We ran r2SCAN+rVV10 on CaSrTeSe [R3m] and found that its one-dimensional rms displacement of Sr atoms at 0 K is 0.044 Å, its one-dimensional rms displacement of Ca atoms at 0 K is 0.054 Å, its one-dimensional rms displacement of Te atoms at 0 K is 0.040 Å and its one-dimensional rms displacement of Se atoms at 0 K is 0.045 Å.
When RhLaSr3O6 [R-3c] is calculated with DFT-r2SCAN, the one-dimensional rms displacement of Sr atoms at 0 K is 0.039 Å, the one-dimensional rms displacement of La atoms at 0 K is 0.032 Å, the one-dimensional rms displacement of Rh atoms at 0 K is 0.030 Å and the one-dimensional rms displacement of O atoms at 0 K is 0.059 Å.
We ran r2SCAN+rVV10 on PtSeS [P3m1] and found that its one-dimensional rms displacement of Pt atoms at 0 K is 0.028 Å, its one-dimensional rms displacement of Se atoms at 0 K is 0.037 Å and its one-dimensional rms displacement of S atoms at 0 K is 0.046 Å.
When Nb3Si2 [P4/mbm] is calculated with DFT-r2SCAN, the one-dimensional rms displacement of Nb atoms at 0 K is 0.033 Å and the one-dimensional rms displacement of Si atoms at 0 K is 0.043 Å.
When NaCN2H [Pbcm] is calculated with DFT-r2SCAN, the one-dimensional rms displacement of Na atoms at 0 K is 0.070 Å, the one-dimensional rms displacement of C atoms at 0 K is 0.066 Å, the one-dimensional rms displacement of N atoms at 0 K is 0.075 Å and the one-dimensional rms displacement of H atoms at 0 K is 0.161 Å.
We ran DFT-r2SCAN on ZnCdO2 [P-4m2] and found that its one-dimensional rms displacement of Cd atoms at 0 K is 0.042 Å, its one-dimensional rms displacement of Zn atoms at 0 K is 0.045 Å and its one-dimensional rms displacement of O atoms at 0 K is 0.057 Å.
We ran r2SCAN+rVV10 on Cu2Bi2YO4Se2 [I4/mmm] and found that its one-dimensional rms displacement of Y atoms at 0 K is 0.036 Å, its one-dimensional rms displacement of Bi atoms at 0 K is 0.030 Å, its one-dimensional rms displacement of Cu atoms at 0 K is 0.050 Å, its one-dimensional rms displacement of O atoms at 0 K is 0.056 Å and its one-dimensional rms displacement of Se atoms at 0 K is 0.044 Å.
We ran r2SCAN+rVV10 on ThNI [P4/nmm] and found that its one-dimensional rms displacement of Th atoms at 0 K is 0.028 Å, its one-dimensional rms displacement of N atoms at 0 K is 0.054 Å and its one-dimensional rms displacement of I atoms at 0 K is 0.043 Å.
When InBiO3 [R-3] is calculated with DFT-r2SCAN, the one-dimensional rms displacement of Bi atoms at 0 K is 0.033 Å, the one-dimensional rms displacement of In atoms at 0 K is 0.034 Å and the one-dimensional rms displacement of O atoms at 0 K is 0.060 Å.
When TlSb3F18 [P-3] is calculated with r2SCAN+rVV10, the one-dimensional rms displacement of Tl atoms at 0 K is 0.034 Å, the one-dimensional rms displacement of Sb atoms at 0 K is 0.039 Å and the one-dimensional rms displacement of F atoms at 0 K is 0.070 Å.
When clinopyroxene MgCaGe2O6 is calculated with DFT-r2SCAN, the one-dimensional rms displacement of Ca atoms at 0 K is 0.048 Å, the one-dimensional rms displacement of Mg atoms at 0 K is 0.050 Å, the one-dimensional rms displacement of Ge atoms at 0 K is 0.035 Å and the one-dimensional rms displacement of O atoms at 0 K is 0.056 Å.
When PdGeO4 [C2/m] is calculated with r2SCAN+rVV10, the one-dimensional rms displacement of Pd atoms at 0 K is 0.029 Å, the one-dimensional rms displacement of Ge atoms at 0 K is 0.035 Å and the one-dimensional rms displacement of O atoms at 0 K is 0.050 Å.
When BiCrTeO6 [P-31c] is calculated with r2SCAN+U, the one-dimensional rms displacement of Bi atoms at 0 K is 0.032 Å, the one-dimensional rms displacement of Cr atoms at 0 K is 0.037 Å, the one-dimensional rms displacement of Te atoms at 0 K is 0.028 Å and the one-dimensional rms displacement of O atoms at 0 K is 0.055 Å.
We ran r2SCAN+rVV10 on LiRbSe [P4/nmm] and found that its one-dimensional rms displacement of Rb atoms at 0 K is 0.053 Å, its one-dimensional rms displacement of Li atoms at 0 K is 0.093 Å and its one-dimensional rms displacement of Se atoms at 0 K is 0.047 Å.
We ran DFT-r2SCAN on phoenicochroite (CrPb2O5) and found that its one-dimensional rms displacement of Pb atoms at 0 K is 0.038 Å, its one-dimensional rms displacement of Cr atoms at 0 K is 0.045 Å and its one-dimensional rms displacement of O atoms at 0 K is 0.073 Å.
We ran DFT-r2SCAN on Sr4NF5 [Immm] and found that its one-dimensional rms displacement of Sr atoms at 0 K is 0.041 Å, its one-dimensional rms displacement of N atoms at 0 K is 0.062 Å and its one-dimensional rms displacement of F atoms at 0 K is 0.068 Å.